| Crystal | Space group | System | Theory | Remark | Result |
|---|---|---|---|---|---|
| OH⁻ attack on cluster-modeled low-k organosilicate (Si(CH3)(OH)2-OSiH3) in water with Si-O bond rupture | - | with 3 extra explicit water molecules and 1 M etchant, via an associative route | PBE0-D3(BJ)/SMD//B3LYP-D4 | this method missed its lab check; the change with temperature is unreliable | log10 of the Eyring rate per bond in s⁻¹ (80 °C, 1 mol/L of etchant) 2.3 |
| α-cristobalite SiO2(101) (4.9 single silanols per nm²) with adsorbed MoOCl4 | - | intact molecule, surface coverage 0.61 nm^-2 | ωB97M-V//r2SCAN+rVV10 | the same calculation in r2SCAN+rVV10 missed its lab check | adsorption energy (negative if bound) -0.97 eV |
| the reaction Hf(NH)Cl4* + H* → Hf(NH)Cl3* + HCl* on Hf/N-terminated HfN(100) | - | - | harmonic transition-state theory on RPBE//rev-vdW-DF2 | the program warned about an electronic state; only an estimate, as no saddle converged; a reactant or product has no intact minimum | log10 of the forward rate constant in s⁻¹ (200 °C, per site at unit coverages) -15.7; log10 of the forward rate constant in s⁻¹ (300 °C, per site at unit coverages) -10.5; log10 of the forward rate constant in s⁻¹ (400 °C, per site at unit coverages) -7.0 |
| orthorhombic titanium monosilicide (TiSi) | Pnma | freestanding [010]-oriented nanowire, 0.45 nm in diameter,, Ti2Si2 per period, 4 atoms in total | RPBE on rescaled r2SCAN geometries | a lower magnetic state may have been missed | density of states at the Fermi level 0.423 states/(eV atom) |
| monoclinic IGZO (InGaZnO4) | P2/m | nitrogen interstitial defect, cation-ordered structure, total magnetic moment 2 μB for q = +1 and 1 μB for q = 0, metastable configuration at q = +1 | HSE06 + one-dimensional multiphonon theory | one charge is never the lowest (negative U); other routes probably dominate; such values missed their lab check badly, and real capture can be far faster | direct multiphonon capture cross-section at 150 K (hole capture at charge 0) 6.4e-19 cm²; direct multiphonon capture cross-section at 450 K (hole capture at charge 0) 1.1e-18 cm²; direct multiphonon capture coefficient at 300 K (hole capture at charge 0) 7e-12 cm³/s; activation energy of the capture cross-section near 300 K (hole capture at charge 0) 0.02 eV |
| outward diffusion of C at the Rh(100) surface | - | 1.7 C atoms/nm², from its most stable site up to 2.15 Å deep to that on the surface | r2SCAN+rVV10 on rescaled rev-vdW-DF2 geometries | - | overall barrier (without zero-point energy) 0.48 eV |
| Cl⁻ loss from gaseous NiCl2(thf) upon electron attachment to leave NiCl(thf) | - | thf: tetrahydrofuran | ωB97M-V//ωB97X-D3(BJ) | not checked against measurements | thermochemical threshold energy at 0 K -0.21 eV |
| 8-layer MoS2 slab with the stacking sequence AbA BcB CaC AbA BcB CaC AbA BcB | - | sites labeled bottom to top, uppercase for anions and lowercase for cations | rev-vdW-DF2 | not checked against measurements | spacing between the facing atomic planes of layers 7 and 8 (from the bottom) 3.016 Å |